(101) surface of α-cristobalite SiO2 with 4.9 Q³ silanols/nm², band of the symmetric C-H stretch of CH3 bonded to N (2 modes per cell) at the reacting site before the step O-Hf(C5H5)(NMe2)(OH)* + H2O → O-Hf(C5H5)(OH)2* + HNMe2 (earlier: HfCp(NMe2)3 binds at O-H and loses NMe2 as HNMe2, then H2O replaces the grafted group's NMe2 with OH, releasing HNMe2), cell covering 1.6 square nanometres by rev-vdW-DF2 (remark: not checked against measurements) => absolute IR intensity A per cell (E-field perpendicular to the surface) 80 km/mol
p(2×2) buckled-dimer reconstruction of clean Si(100), band of the antisymmetric Si-C stretch of CH3 bonded to Si (mixed with the rock of CH3 bonded to Si; 2 modes per cell) at the reacting site after the step SiMe3(NMe2) → SiMe3* + NMe2*, cell covering 1.2 square nanometres by r²SCAN+rVV10 (remark: not checked against measurements; the product may have lower forms) => absolute IR intensity A per cell (E-field perpendicular to the surface) 0.3 km/mol